Computed values

1. Sm3Ga [No. 221]: DFT-r2SCAN λ 1.53, percentage of the electron-phonon coupling constant λ from the three lowest branches 46 %, SC transition temperature with 4f magnetism ignored 8.9 K, anisotropic superconducting T_c neglecting 4f magnetic moments 9.1 K, McMillan T_c neglecting 4f magnetic moments 8.3 K, Allen–Dynes T_c neglecting 4f magnetic moments 9.2 K
2. Sr2Ir [No. 225]: PBEsol + spin-orbit coupling λ 0.39, percentage of the electron-phonon coupling constant λ from the three lowest branches 65 %, superconducting critical temperature T_c 0.13 K, T_c^aniso 0.14 K, McMillan superconducting critical temperature 0.15 K, Allen–Dynes T_c 0.15 K
3. NbO-type tungsten mononitride: PBEsol + spin-orbit coupling λ 0.53, percentage of the electron-phonon coupling constant λ from the three lowest branches 27 %, superconducting critical temperature T_c 2.2 K, T_c^aniso 2.7 K, McMillan superconducting critical temperature 2.5 K, Allen–Dynes T_c 2.6 K
4. MgPtZn2 [No. 139]: PBEsol + spin-orbit coupling λ 0.27, percentage of the electron-phonon coupling constant λ from the three lowest branches 63 %, superconducting critical temperature T_c 0.00 K, T_c^aniso 0.00 K, Sommerfeld constant γ including the electron-phonon factor (1 + λ) 2.7 mJ/(K² mol of formula units), sum of the spin-up and spin-down DOS at the Fermi energy 0.23 per eV per atom